compound & space group & system & theory & remark & result \\
\hline
heavily gallium-doped 3C-SiC (F-43m, doping concentration 1.5×10²¹ cm⁻³, 3.12% C-site substitution) & - & periodically repeated neutral dopants, lattice constants fixed at the undoped r2SCAN values, no SOC & DFT (r2SCAN) & not checked against measurements; the valence band edge is ill-defined & computed mean energy of the lowest minority-spin impurity band in the gap (above the valence band edge) 0.83 eV; computed bottom of the lowest minority-spin impurity band in the gap (above the valence band edge) 0.66 eV; computed top of the lowest minority-spin impurity band in the gap (above the valence band edge) 1.31 eV; filling of the lowest minority-spin impurity band in the gap 96 %; share on Ga of the lowest minority-spin impurity band in the gap 31 %; share on Ga's neighbors of the lowest minority-spin impurity band in the gap 27 % \\
gaseous V(NEtMe)2 & - & name: bis(ethylmethylamido)vanadium & ωB97M-V//ωB97X-D3(BJ) & - & V 3d share of the extra electron's orbital in the relaxed anion 73 %; V 4s share of the extra electron's orbital in the relaxed anion 10 %; N 2p share of the extra electron's orbital in the relaxed anion 5 %; share of the extra electron's orbital in the relaxed anion that lies outside the free atoms' occupied shells 9 %; root-mean-square radius of the extra electron's orbital in the relaxed anion 1.6 Å \\
4H-silicon carbide & #186 & interstitial Cr (Cr_i) diffusion, path: the lowest for long-range travel within one plane, charge 0 & DFT-PBEsol & a change of spin could lower the barrier; the supercell may bias an open shell's anisotropy; not checked against measurements & lowest principal value of the saddle's elastic dipole less the ground state's orientation average (positive if it expands the crystal) -1.8 eV; middle principal value of the saddle's elastic dipole less the ground state's orientation average (positive if it expands the crystal) 4.1 eV; highest principal value of the saddle's elastic dipole less the ground state's orientation average (positive if it expands the crystal) 37.4 eV \\
YNi2Ge2 & I4/mmm & - & r2SCAN + SOC + Boltzmann transport & the same calculation in r2SCAN missed its lab check & phonon-limited resistivity at 295 K (along a) 29.3 μΩ cm; phonon-limited resistivity at 295 K (along c) 15.3 μΩ cm; phonon-limited resistivity at 295 K (averaged over directions) 22.4 μΩ cm \\
TS1 for Si–N cleavage by HF in the SiCN cluster model Si(NH2)3-N(CH3)SiH3 in aqueous solution & - & 3 further explicit waters, etchant at 1 mol/L, associative path; at this point: Si-F forms & ωB97M-V/SMD//B3LYP-D4 & - & Si-N Wiberg bond order (bond to the leaving group) 0.74; intrinsic atomic orbital charge on the central Si 1.73 e; intrinsic atomic orbital charge on the leaving N -1.02 e; Si-F Wiberg bond order (forming bond) 0.16 \\
a free-standing (110) film of 10 cation layers cut from monoclinic (P21/c) ZrO2 & - & bare & r2SCAN on r2SCAN+rVV10 geometries & not checked against measurements & surface energy (mean of both faces) 1.50 J/m2; energy relative to the bulk monoclinic (P21/c) phase 359.6 meV per cation; magnitude of the difference between its faces' vacuum levels 0.00 eV \\
the reaction Al(CH3CH(CH2)CH3)2F* → Al(CH3CH(CH2)CH3)2* + F* on Al/Ni-terminated NiAl(110) & - & - & r2SCAN+rVV10//rev-vdW-DF2 & the same calculation in rev-vdW-DF2 missed its lab check; no saddle was found on the path; the top lies below the separated reactants or products & energy of the proposed path's top above the adsorbed reactant 0.64 eV; energy of the proposed path's top relative to the gas-phase reactant -1.28 eV \\
amorphous Al2O3 with 7.2 OH per nm² & - & reaction O-H* + HfCl4 → O-HfCl3* + HCl at a full inhibitor layer of acetylacetone (enol) (bound by Hacac + OH* → C5H7O2* + H2O; 3.6 per nm²), 1.11 nm² cell & ωB97M-V//r2SCAN+rVV10 & not checked against measurements; one patch of a glass that a learned potential made; the slab has a lower form & transition-state energy (relative to the separated reactants) 0.43 eV; activation barrier (from the adsorbed state) 2.17 eV; shift of the transition-state energy by the inhibitor (inhibited less uninhibited surface, each at its best site) 2.35 eV; reaction energy (from the separated reactants to the adsorbed products) 0.18 eV; reaction energy (from the separated reactants to the separated products) 0.16 eV \\
adsorbed MoOBr2 on β-phase Mo2N(001) with a mixed Mo–N termination & - & - & r2SCAN+rVV10//rev-vdW-DF2 & the same calculation in rev-vdW-DF2 missed its lab check; some starts fell apart, so it may be short-lived & adsorption energy (negative if bound) -5.04 eV; formation energy (against Mo(s), HBr(g), H2O(g) and H2(g)) -4.25 eV \\
reaction cyclo[CH(Si)CHCHCHCH]* → (Cp)* + Si* on Si-terminated IrSi(011) (axes b < a < c) & - & - & harmonic transition-state theory on optB88-vdW//rev-vdW-DF2 & the same calculation in rev-vdW-DF2 missed its lab check on barriers & log10 of the forward rate constant in s⁻¹ (200 °C) 7.3; log10 of the forward rate constant in s⁻¹ (300 °C) 8.4; log10 of the forward rate constant in s⁻¹ (400 °C) 9.2; log10 of the backward rate constant in s⁻¹ (300 °C, per site at unit coverages) 8.9 \\
SiMe(NMe2)3 adsorbed on bare Cu(111) & - & adsorbed as the whole molecule, 1.14 per square nanometre & r2SCAN+rVV10 & - & shortest bond from adsorbate N to surface Cu 2.33 Å; largest change in Si-N bond length on adsorption 0.062 Å; largest change in C-N bond length on adsorption 0.034 Å; largest change in C-H bond length on adsorption -0.016 Å \\
isolated Si⁰–Sr⁰ atom pair & - & most stable electronic state found, E = 0 for the dissociated atoms & scalar-relativistic r2SCAN & not checked against measurements & interaction energy (1.8 Å apart) 4.477 eV; interaction energy (2 Å apart) 1.839 eV; interaction energy (2.2 Å apart) 0.156 eV; interaction energy (2.4 Å apart) -0.880 eV; interaction energy (2.6 Å apart) -1.604 eV \\
gaseous IrF6 & - & name: iridium hexafluoride & ωB97M-V//ωB97X-D3(BJ) & - & Ir 5d share of the extra electron's orbital in the relaxed anion 59 %; F 2p share of the extra electron's orbital in the relaxed anion 39 %; root-mean-square radius of the extra electron's orbital in the relaxed anion 1.4 Å \\
V_O defect in the interface region of a-Al2O3 on a-InGa3Zn2O8 & - & 0.8 Å into the amorphous InGa3Zn2O8 from interface 2, total charge 0, reaction: the O vacancy + H2 → 2 H on its cations & HISS & one path at one site in one model; not checked against measurements & energy of the transition state relative to the neutral site alone and H2 in the gas 1.00 eV; energy of the final state relative to the neutral site alone and H2 in the gas -0.60 eV \\
wurtzite AlN & P63mc & P on N's site, charge +1, 1 unpaired electron, no free-carrier scattering, 1e20 defects/cm³, averaged over directions & r2SCAN + T-matrix and Boltzmann transport & this method missed its lab check on dopants that give free carriers; the defect's scattering is probably a little low; leaves out scattering by the defect's spin or reorientation & reduction of the lattice thermal conductivity at 300 K 67 %; added thermal resistivity at 300 K 6.0 m K/kW \\
α-cristobalite SiO2(101) with 4.9 single silanols per nm² & - & F atom (bonded to Si; accepting an H bond from O; one of 2 alike) of intact adsorbed SiF2, coverage 0.61 per nm² & r2SCAN on r2SCAN+rVV10 geometries & at best metastable, as a reacted form is lower & Bader charge of F (ground state) -0.87 e; Bader charge of F (with the core hole, counting its charge) -0.06 e; adsorbate's gain of Bader electrons with the core hole (which overstates the charge transfer) 0.09 \\
amorphous InGaZnO4 & - & O atom (bonded to 2 In and 2 Zn; 3.13 Å from the defect) at an O vacancy holding one H (charge +1; as H on metal; the missing O was bonded to 2 In and 2 Zn; nearest metals Zn at 1.9 Å, In at 2.0 Å, In at 2.4 Å, Zn at 2.5 Å and Zn at 3.8 Å) & DFT (r2SCAN) & not checked against measurements; a learned potential made the glass; without the cell's charged background, about 0.2 eV higher per unit of positive charge; with the core hole its sign may differ & initial-state O 1s binding-energy shift (relative to its element's mean in the defect-free film) -0.19 eV; initial-state O 1s binding-energy shift (relative to the same atom without the defect) 0.19 eV \\
RuAl (CsCl structure) Σ3 (111)[1-10] STGB containing Co substituted for Ru & - & solute coverage 6.49 atoms/nm² & PBEsol + Landauer transport & the same calculation in r2SCAN missed its lab check on pure metals' clean boundaries; the functionals differ widely on the added resistance; what a magnetic solute adds depends strongly on the functional; the functionals differ on the solute's moment; may not be converged; its magnetic state is unsure & specific resistance added to the clean boundary's -0.54 fΩ m²; specific resistance 0.957 fΩ m²; mean electron reflection probability 57.0 %; Landauer conductance per area 0.5957 ×10¹⁵ S/m² \\
the gas-phase dissociative electron attachment e⁻ + GeClI2 → GeClI + I⁻ & - & - & B2GP-PLYP-D3(BJ)//ωB97X-D3(BJ) & not checked against measurements & thermochemical threshold energy at 0 K -1.92 eV \\
gas-phase ion-pair formation e⁻ + Zn(OH)(hfac) → Zn(OH)⁺ + hfac⁻ + e⁻ & - & hfac: hexafluoroacetylacetonato & B2GP-PLYP-D3(BJ)//ωB97X-D3(BJ) & not checked against measurements & thermochemical threshold energy at 0 K 8.93 eV \\
tetragonal Ca5Ge3 & #140 & relaxed using the r2SCAN functional & HSE06 + Boltzmann transport with a constant mean free path & the same calculation in r2SCAN missed its lab check; the structure isn't fully relaxed; its Fermi surface is small, so slight doping could change this greatly; a component's sign depends on the scattering that is assumed & ordinary weak-field Hall coefficient at 295 K (negative if electron-like) (field along a) 45.0 ×10⁻¹⁰ m³/C; ordinary weak-field Hall coefficient at 295 K (negative if electron-like) (field along c) -127 ×10⁻¹⁰ m³/C; ordinary weak-field Hall coefficient at 295 K (negative if electron-like) (averaged over directions) -12.5 ×10⁻¹⁰ m³/C \\
amorphous InGaZnO_x (In/Ga/Zn molar ratio 1/2/1) & - & H atom (of a hydroxyl; nearest O at 0.978 and 1.85 Å; its O has Zn at 1.94 Å (which has 4 O), Ga at 1.96 Å (5 O), Zn at 2.23 Å (5 O)) at interstitial H (charge +1; as a hydroxyl; nearest metals Ga at 2.3 Å, Zn at 2.4 Å, Ga at 2.5 Å, Zn at 2.7 Å and Ga at 2.9 Å) & DFT (r2SCAN) & such values missed their lab check, which had only other elements; a learned potential made the glass & quadrupole coupling C_Q of ²H 0.257 MHz; field-gradient asymmetry η 0.06 \\
H2O2 on Si(100)-(2×1) with each dimer atom capped by a single Cl & - & adsorbed as the whole molecule, 0.85 per square nanometre & r2SCAN+rVV10 & at best metastable, as a reacted form is lower in r2SCAN+rVV10 & shortest hydrogen bond (O-H···Cl, from the adsorbate's H to the acceptor) 2.26 Å; largest change in O-H bond length on adsorption 0.013 Å; largest change in O-O bond length on adsorption -0.006 Å \\
amorphous InGaZnO_x (In/Ga/Zn molar ratio 1/4/1) & - & O atom (neighbours Ga at 1.99 Å (which has 4 O), In at 2.10 Å (5 O), In at 2.19 Å (6 O), In at 2.23 Å (6 O); 2.78 Å from the defect) at an O vacancy (charge +1; the missing O was bonded to 2 Ga; nearest metals Ga at 1.9 Å, Ga at 2.4 Å, Zn at 2.7 Å, Ga at 2.9 Å and Zn at 3.0 Å) & LAK on r2SCAN geometries & not checked against measurements; a learned potential made the glass; this form is never the stable one in HSE06 & isotropic ¹⁷O hyperfine coupling -89.0 MHz; principal ¹⁷O hyperfine value (smallest in size) -78.0 MHz; principal ¹⁷O hyperfine value (middle in size) -78.0 MHz; principal ¹⁷O hyperfine value (largest in size) -110 MHz \\
Ta3S2 & Aem2 & r2SCAN structure, axes c < a < b & LAK & its Fermi surface is small, so slight doping could change this greatly & ballistic conductance per area (across the (111) plane) 0.0255 ×10¹⁵ S/m² \\
rutile TiO2 & - & (001) film at 25% of the full misfit strain on IrO2, space group P42/mnm, ideal rutile axes with a ≤ b, single domain, T = 0 K, constant strain & DFT-PBEsol & the same calculation in r2SCAN+rVV10 missed its lab check; functionals disagree over twofold along one direction; undoped rutile TiO2 comes out much too soft & mean static permittivity 489; static permittivity normal to the film 840; static permittivity along a 316; static permittivity along b 316; static permittivity along c 840 \\
zinc-blende aluminum arsenide & #216 & point defect V_Al, charge -3, atom: As with 3 Al at 2.40 to 2.41 Å, 2.2 Å from the defect & HSE06 ΔSCF on r2SCAN geometries & such values missed their lab check & core-level As 3d binding-energy shift (relative to the perfect crystal) -1.76 eV \\
pseudomorphic W film on Pt(111) & - & - & r2SCAN+rVV10 & this method missed its lab check on wetting; the slab's magnetism may be an artefact & energy per atom to add monolayer 1 from the unstrained bulk metal (negative if it wets) 0.46 eV; energy per atom to add monolayer 2 from the unstrained bulk metal 0.35 eV; energy per atom to add monolayer 3 from the unstrained bulk metal 0.42 eV; change in surface energy from the first monolayer, against the bulk metal 1.11 J/m²; binding energy per atom of the first monolayer against free atoms (positive if bound) 7.89 eV; energy per atom to bury the first monolayer under the substrate's top layer -1.12 eV \\
CCHCHCC* → CHCC* + CHC* on Ru(10-15) & - & - & r2SCAN+rVV10//rev-vdW-DF2 & not checked against measurements & reaction energy (each species adsorbed separately) -0.11 eV \\
Al & Fm-3m & B-O pair (interstitial B and interstitial O), 108-site supercell, 4.42 Å apart, sharing no host neighbours, B beside 6 Al, O beside 4 Al & RPBE on rescaled r2SCAN geometries & not checked against measurements; takes r2SCAN's k-mesh correction, which is too large for this functional & binding energy (positive if they attract) -0.026 eV \\
gaseous GaCl2(OPh) & - & name: dichloro(phenoxo)gallium & binary-encounter-Bethe (BEB) theory on Hartree-Fock orbitals with an ωB97M-V threshold & not checked against measurements & electron-impact ionization rate coefficient (Maxwellian electrons, kT = 2 eV) 5.8e-16 m³/s; electron-impact ionization rate coefficient (Maxwellian electrons, kT = 3 eV) 4.3e-15 m³/s; electron-impact ionization rate coefficient (Maxwellian electrons, kT = 5 eV) 2.7e-14 m³/s; electron-impact ionization rate coefficient (Maxwellian electrons, kT = 10 eV) 1.4e-13 m³/s \\
reaction Rh(acac)(CO)2* → Rh(CO)2* + acac* on Rh(111) precovered with 5.7 NH per nm² & - & 1.57 nm² cell, acac: acetylacetonate & optB88-vdW//rev-vdW-DF2 & the same calculation in rev-vdW-DF2 missed its lab check on clean surfaces' barriers; DFT didn't follow the whole path & activation barrier from the adsorbed reactant 1.80 eV; energy of the transition state relative to the gas-phase reactant -0.72 eV; energy of the transition state less that on the clean surface, both relative to the gas 1.56 eV \\